Rh in #225, cleavage along a (111) plane doped with Ge at Rh sites, Ge areal density 4.0 nm⁻², i.e. 1 per 4 in-plane primitive cells, uncharged cell, interlayer spacing 2.19 Å at the cut by RPBE on rescaled r²SCAN geometries (remark: not checked against measurements) → relaxed work of separation (both faces together) 3.19 J/m²
wurtzite GaN in #186, N antisite on the Ga site (N_Ga), charge 0, C3v symmetry, local vibrational mode: the 3rd highest of 4 found about its light atoms, 2-fold degenerate, in a phonon gap by PBEsol at r²SCAN's lattice (remark: its lab check passed, but had no case like this; the structure may be metastable in r2SCAN; further local modes may be missing; may depend on the cell's size and k-points) → harmonic wavenumber 494 cm-1
H2* dissociation to 2 H* on SiCl/Mo(321) at a coverage of 5.4 SiCl/nm², surface cell area 1.11 nm² by harmonic transition-state theory on optB88-vdW//rev-vdW-DF2 (remark: the same calculation in rev-vdW-DF2 missed its lab check on clean surfaces' barriers; an adsorbed state may be short-lived; it may split as it lands; the layer is metastable) → log10 of the forward rate constant in s⁻¹ (200 °C) 11.8, log10 of the forward rate constant in s⁻¹ (300 °C) 12.0, log10 of the forward rate constant in s⁻¹ (400 °C) 12.1
amorphous In-Ga-Zn-O (In:Ga:Zn = 4:2:3), H atom (neighbours In at 1.85 Å (which has 5 O), In at 2.23 Å (5 O); nearest O at 2.62 and 2.67 Å) at an O vacancy holding two H (charge 0; as two H on metals; the missing O was bonded to 4 In; nearest metals In at 2.1 Å, In at 2.2 Å, In at 2.6 Å, In at 2.6 Å and In at 3.3 Å) by HSE06 on r²SCAN geometries (remark: such values missed their lab check, which had only other elements; a learned potential made the glass) → quadrupole coupling C_Q of ²H 0.036 MHz, field-gradient asymmetry η 0.19
aqueous conversion of [Ga(C3H7NO2)(OH)(H2O)4]²⁺ (octahedral, singlet, ligand bound by 1 carboxyl O, protonated at amine N) to [Ga(C3H6NO2)(H2O)4]²⁺ (octahedral, singlet, ligand bound by 1 amine N and 1 carboxyl O), balanced by liquid water; ligand, in any protonation state: β-alaninate by r²SCAN-D4/SMD//B3LYP-D4 with no outer waters (remark: not checked against measurements) → standard Gibbs energy change at 25 °C 13.4 kJ/mol
gaseous RhMe2, name: dimethylrhodium by binary-encounter-Bethe (BEB) theory on Hartree-Fock orbitals with an ωB97M-V threshold (remark: not checked against measurements; Hartree-Fock's electronic state may differ from DFT's) → total electron-impact ionization cross section at 10 eV 0.230 Å², total electron-impact ionization cross section at 12 eV 0.809 Å², total electron-impact ionization cross section at 15 eV 2.22 Å², total electron-impact ionization cross section at 20 eV 5.05 Å², total electron-impact ionization cross section at 30 eV 8.73 Å², total electron-impact ionization cross section at 50 eV 11.6 Å²
isolated neutral Be–W diatomic system, head-on approach along the lowest potential curve found, at the stated c.m. energy by scalar-relativistic r²SCAN (remark: not checked against measurements) → distance of closest approach (at 300 eV) 0.579 Å, distance of closest approach (at 1000 eV) 0.3863 Å, distance of closest approach (at 3000 eV) 0.2472 Å
gaseous CH3OO, name: methylperoxyl radical by ωB97X-D3(BJ) → Hirshfeld charge on the CH3 group 0.16 e, least positive Hirshfeld charge on one O atom -0.13 e, most positive Hirshfeld charge on one O atom -0.02 e, Hirshfeld spin population on the CH3 group 0.03, lowest Hirshfeld spin population on one O atom 0.31, highest Hirshfeld spin population on one O atom 0.67
C in #227, N interstitial defect (N_i), neutral charge state, 1 unpaired electron, defect concentration 1 × 10²⁰ cm⁻³ by r²SCAN + T-matrix and Boltzmann transport (remark: this method missed its lab check; leaves out scattering by the defect's spin or reorientation) → lattice thermal conductivity at 300 K (free paths limited by boundaries to 20 nm) 63.6 W/(m K), lattice thermal conductivity at 300 K (free paths limited by boundaries to 100 nm) 177 W/(m K), lattice thermal conductivity at 300 K (free paths limited by boundaries to 1000 nm) 395 W/(m K)
gas-phase dissociation BH(OMe)2⁺ → BH(OMe)⁺ + OCH3 by ωB97M-V//ωB97X-D3(BJ) (remark: not checked against measurements) → dissociation energy at 0 K 1.81 eV
SiF3CH3 on Ru(0001) by detailed balance with unit sticking on rev-vdW-DF2 (remark: this method missed its lab check on binding energies) → log10 of the desorption rate constant in s⁻¹ (200 °C) 12.7, log10 of the desorption rate constant in s⁻¹ (300 °C) 13.0, log10 of the desorption rate constant in s⁻¹ (400 °C) 13.2
clean amorphous Al2O3 surface, F atom (bonded to Al of the surface; accepting an H bond from O) of reacted HF (split into F (on Al) and H (on O)), areal coverage of 0.90 per square nanometer by r²SCAN on r²SCAN+rVV10 geometries (remark: one small patch, and a learned potential made the glass; other products may be lower) → Bader charge of F (ground state) -0.85 e, Bader charge of F (with the core hole, counting its charge) 0.00 e, adsorbate's gain of Bader electrons with the core hole (which overstates the charge transfer) 0.15
Cl-precovered (8.2 nm⁻²), Al-terminated θ-CuAl2(001) with adsorbed CuCl, surface cell area 1.46 nm² by rev-vdW-DF2 (remark: this method missed its lab check on clean surfaces; the surface itself rearranges; an adsorbed state may be short-lived; it may split as it lands) → adsorption energy (negative if bound) -1.84 eV, change in adsorption energy from the clean surface (positive if weaker) 1.49 eV
O interstitial in 5:1:3 (In:Ga:Zn) amorphous In-Ga-Zn oxide, at a site where it rests at charge 0 as a peroxide ion, with O bonded to In at 2.15 Å, In at 2.15 Å, Ga at 2.33 Å, and O bonded to Ga at 1.91 Å, In at 2.51 Å by HSE06 (relaxed in HSE06) (remark: a learned potential made the glass; not checked against measurements, and a related check on crystals missed; the RPA puts such levels lower in energy; one site in one model) → transition level below conduction band (0/-2) 0.72 eV
amorphous Ga2O3, H atom (neighbours Ga at 1.61 Å (which has 3 O), Ga at 1.77 Å (5 O); nearest O at 2.33 and 2.56 Å) at an O vacancy holding one H (charge +1; as H on metal; the missing O was bonded to 3 Ga; nearest metals Ga at 1.7 Å, Ga at 1.9 Å, Ga at 2.1 Å, Ga at 3.3 Å and Ga at 3.4 Å) by HSE06 on r²SCAN geometries (remark: such values missed their lab check, which had only other elements; a learned potential made the glass) → quadrupole coupling C_Q of ²H 0.085 MHz, field-gradient asymmetry η 0.43
hydroxylated α-cristobalite SiO2(101) surface with a single-silanol density of 4.9 OH/nm², etch step (*O)3Si(OH) + HF(g) → (*O)2SiF(OH) + *OH (HF breaking the Si-O back bond, with a neighbouring group of the surface as the proton's relay), 1.63 nm² surface cell by r²SCAN+rVV10 (remark: not checked against measurements) → adsorption energy before reaction (negative if bound) -0.72 eV, reaction energy (from the separated reactants to the product) 0.16 eV, reaction energy (from the separated reactants to the product, at the best site found) -0.47 eV